DFT results

formula, space group, system, theory, remark, result
rhodium aluminide, Pm-3m, "germanium diffusion via vacancies, at a Rh lattice site with a paired Rh vacancy, rich limits bounded by the pure elements or by spontaneously forming vacancies, no competing compounds included", optB86b-vdW on r²SCAN geometries, the same calculation in r2SCAN missed its lab check; an upper bound; diffusion in real samples may be far faster, "activation energy of diffusion with equilibrium vacancies, Rh-rich 4.81 eV; activation energy of diffusion with equilibrium vacancies, Al-rich 3.08 eV"
Ti2AlC, P6_3/mmc, "germanium diffusion via vacancies, replacing aluminum, with an aluminum-site vacancy as its partner", RPBE on r²SCAN geometries, the same calculation in r2SCAN missed its lab check; diffusion in real samples may be far faster, "Ea for diffusion, equilibrium cv, vs. bulk Al 3.49 eV"
ScAl, Pm-3m, "Y migration by the vacancy mechanism, on Sc's site, paired with a vacancy of Sc, rich limits set by the pure elements or spontaneous vacancies, ignoring other compounds", optB86b-vdW on r²SCAN geometries, "the same calculation in r2SCAN missed its lab check; the whole cell distorts, so it may depend on the cell's size; an upper bound; diffusion in real samples may be far faster", "activation energy of diffusion with equilibrium vacancies, Sc-rich 2.63 eV; activation energy of diffusion with equilibrium vacancies, Al-rich 1.68 eV"